First-principles data

* initially bare Si0.5Ge0.5(100), with buckled dimers (p(2×2)), after adsorbing 6.5 F per nm², in-plane supercell area: 1.23 nm2: r2SCAN+rVV10 (remark: a rebuilt layer, which a real surface needn't reach; one random arrangement of the alloy) number of broken back bonds in the cell 5
* chlorine-exchanged hydroxylated α-Al₂O₃(0001) (15.3 bridging OH nm⁻², 0.7 nm⁻² of them replaced by Cl), in-plane supercell area: 1.37 nm2: r2SCAN+rVV10 number of broken back bonds in the cell 0.0
* initially unpassivated platinum (111) surface with hydrogen adsorbed to an areal density of 5.0 atoms/nm², in-plane supercell area: 0.80 nm2: r2SCAN+rVV10 (remark: r2SCAN+rVV10's magnetism here may be an artefact) number of broken back bonds in the cell 0.0
* initially unpassivated copper (110) surface with nitrogen adsorbed to an areal density of 11.2 atoms/nm², in-plane supercell area: 0.72 nm2: r2SCAN+rVV10 (remark: a rebuilt layer, which a real surface needn't reach) number of broken back bonds in the cell 20
* I-exchanged Si(100)-(2×1):H (one H per dimer atom) with 1.7 H per nm² converted to I, in-plane supercell area: 1.18 nm2: r2SCAN+rVV10 number of broken back bonds in the cell 0.0
* (101) surface of α-cristobalite SiO₂ with 4.9 single silanols per nm², after replacing 0.6 OH per nm² with Cl, in-plane supercell area: 1.63 nm2: r2SCAN+rVV10 number of broken back bonds in the cell 0.0
* GaN (0001) face bearing H₂O on one in four first-layer Ga atoms and OH on all the others, once Cl has displaced 8.6 OH/nm², in-plane supercell area: 1.05 nm2: r2SCAN+rVV10 (remark: a rebuilt layer, which a real surface needn't reach; the polar slab has an unscreened field; the starting surface has a lower form) number of broken back bonds in the cell 3
* hydroxylated wurtzite ZnO(0001), with 5.6 bridging OH per nm², after adsorbing 1.8 HCl per nm², 1.08 nm² cell: r2SCAN+rVV10 (remark: a rebuilt layer, which a real surface needn't reach; the polar slab has an unscreened field) number of broken back bonds in the cell 6